DFT results

Task: estimate the BEEF-vdW on rev-vdW-DF2 geometries result for an ordered monolayer of the alcohol C18H38O (R-OH → RO* + ½ H2, R = octadecyl) on bare Ta(110) surface (coverage 3.72 molecules nm⁻², 2 per surface cell) (remark: this kind of calculation missed its lab check; such changes were mostly too negative).
Answer: change in work function on coating -2.07 eV

Q: What does r²SCAN+rVV10 on rev-vdW-DF2 geometries give for an ordered monolayer of the carboxylic acid C8H8O2 (R-COOH → RCOO* + ½ H2, R = benzyl) on bare Al(111) surface (coverage 4.15 molecules nm⁻², 2 per surface cell) (remark: this kind of calculation missed its lab check; such changes were mostly too negative; a thicker slab binds a little more weakly)?
A: The change in work function on coating is -1.37 eV.

Task: estimate the optB88-vdW on rev-vdW-DF2 geometries result for an ordered monolayer of the phosphonic acid C12H27O3P (R-PO(OH)2 → RPO3* + H2, R = dodecyl) on bare Pt(111) surface (coverage 3.75 molecules nm⁻², 1 per surface cell) (remark: this kind of calculation missed its lab check; such changes were mostly too negative; noisy by about 0.05 eV).
Answer: change in work function on coating -1.37 eV

Task: estimate the r²SCAN+rVV10 on rev-vdW-DF2 geometries result for an ordered monolayer of the amine C12H27N (R-NH2 → RNH2*, R = dodecyl) on bare Rh(111) surface (coverage 4.6 molecules nm⁻², 2 per surface cell) (remark: this kind of calculation missed its lab check; such changes were mostly too negative).
Answer: change in work function on coating -3.17 eV